Calculated properties

| compound | system | theory | remark | distance between Pd and its nearest neighbor S in the +1 charge state [angstrom] |
|---|---|---|---|---|
| 2H-molybdenum disulphide | Pd in an interstitial position | DD-RSH-CAM | this charge state isn't settled | 2.21 |